With r2SCAN, we obtain for a Ga atom (bonded to 4 O; 2.39 Å from the defect) at interstitial H (charge -1; as H on metal; nearest metals Ga at 1.7 Å, Zn at 1.9 Å, Ga at 2.4 Å, Ga at 2.6 Å and Ga at 3.2 Å) in amorphous InGaZnO4 cooled from the melt at 3 K/ps (remark: not checked against measurements; a learned potential made the glass; usually not the lowest form at this charge; without the cell's charged background, about 0.2 eV higher per unit of positive charge; with the core hole its sign may differ) a ΔEB(Ga 1s, initial state) with respect to the pristine-film Ga average of 0.49 eV and a change in the atom's initial-state Ga 1s binding energy on introducing the defect of -0.08 eV.
With r2SCAN, we obtain for a Ga atom (bonded to 4 O; 2.50 Å from the defect) at interstitial H (charge +1; as a hydroxyl; nearest metals Ga at 2.4 Å, Ga at 2.5 Å, Ga at 2.5 Å, Ga at 2.7 Å and In at 3.2 Å) in amorphous In-Ga-Zn-O (In:Ga:Zn = 1:3:2) (remark: not checked against measurements; a learned potential made the glass; without the cell's charged background, about 0.2 eV higher per unit of positive charge; with the core hole its sign may differ) a ΔEB(Ga 1s, initial state) with respect to the pristine-film Ga average of 0.43 eV and a change in the atom's initial-state Ga 1s binding energy on introducing the defect of 0.52 eV.
Calculations on a Ga atom (bonded to 5 O; 3.77 Å from the defect) at an O vacancy holding one H (charge +1; as H on metal; the missing O was bonded to 4 Ga; nearest metals Ga at 1.8 Å, Ga at 2.0 Å, Ga at 2.2 Å, Ga at 2.2 Å and Ga at 3.3 Å) in amorphous ternary oxide containing indium and gallium in a mole ratio of 1 to 2 with r2SCAN (remark: not checked against measurements; a learned potential made the glass; without the cell's charged background, about 0.2 eV higher per unit of positive charge; with the core hole its sign may differ) yield a ΔEB(Ga 1s, initial state) with respect to the pristine-film Ga average of 0.02 eV and a change in the atom's initial-state Ga 1s binding energy on introducing the defect of 0.04 eV.
With r2SCAN, we obtain for a Ga atom (bonded to 5 O; 3.38 Å from the defect) at interstitial H (charge +1; as a hydroxyl; nearest metals Ga at 2.4 Å, Ga at 2.5 Å, Ga at 2.8 Å, Ga at 3.3 Å and Ga at 3.3 Å) in amorphous Ga2O3 (remark: not checked against measurements; a learned potential made the glass; includes a lasting rearrangement of the glass; without the cell's charged background, about 0.2 eV higher per unit of positive charge; with the core hole its sign may differ) a ΔEB(Ga 1s, initial state) with respect to the pristine-film Ga average of -0.28 eV and a change in the atom's initial-state Ga 1s binding energy on introducing the defect of 0.03 eV.
Calculations on a Ga atom (bonded to 5 O; to 4 O without the defect; 3.56 Å from the defect) at interstitial H (charge -1; as H on metal; nearest metals Zn at 1.8 Å, In at 1.9 Å, Zn at 2.5 Å, In at 2.7 Å and Ga at 3.3 Å) in amorphous In-Ga-Zn-O (In:Ga:Zn = 3:1:2) with r2SCAN (remark: not checked against measurements; a learned potential made the glass; usually not the lowest form at this charge; includes a lasting rearrangement of the glass; without the cell's charged background, about 0.2 eV higher per unit of positive charge; with the core hole its sign may differ) yield a ΔEB(Ga 1s, initial state) with respect to the pristine-film Ga average of 0.03 eV and a change in the atom's initial-state Ga 1s binding energy on introducing the defect of -0.36 eV.
With r2SCAN, we obtain for a Ga atom (bonded to 4 O; 3.14 Å from the defect) at interstitial H (charge +1; as a hydroxyl; nearest metals Zn at 2.4 Å, Ga at 2.5 Å, In at 2.7 Å, Zn at 2.8 Å and Ga at 3.1 Å) in amorphous In-Ga-Zn-O (In:Ga:Zn = 2:1:1) (remark: not checked against measurements; a learned potential made the glass; without the cell's charged background, about 0.2 eV higher per unit of positive charge; with the core hole its sign may differ) a ΔEB(Ga 1s, initial state) with respect to the pristine-film Ga average of 0.15 eV and a change in the atom's initial-state Ga 1s binding energy on introducing the defect of 0.02 eV.
With r2SCAN, we obtain for a Ga atom (bonded to 4 O; 4.00 Å from the defect) at an O vacancy (charge 0; the missing O was bonded to 1 Ga and 3 Zn; nearest metals Zn at 1.5 Å, Ga at 1.7 Å, Zn at 1.8 Å, Zn at 2.5 Å and Ga at 3.3 Å) in amorphous ternary oxide containing gallium and zinc in a mole ratio of 1 to 1 (remark: not checked against measurements; a learned potential made the glass; with the core hole its sign may differ) a ΔEB(Ga 1s, initial state) with respect to the pristine-film Ga average of 0.01 eV and a change in the atom's initial-state Ga 1s binding energy on introducing the defect of -0.12 eV.
Calculations on a Ga atom (bonded to 4 O; 3.25 Å from the defect) at interstitial H (charge +1; as a hydroxyl; nearest metals Zn at 2.4 Å, Zn at 2.5 Å, Ga at 2.6 Å, In at 2.7 Å and In at 2.8 Å) in amorphous In-Ga-Zn-O (In:Ga:Zn = 4:2:3) with r2SCAN (remark: not checked against measurements; a learned potential made the glass; without the cell's charged background, about 0.2 eV higher per unit of positive charge; with the core hole its sign may differ) yield a ΔEB(Ga 1s, initial state) with respect to the pristine-film Ga average of 0.27 eV and a change in the atom's initial-state Ga 1s binding energy on introducing the defect of 0.07 eV.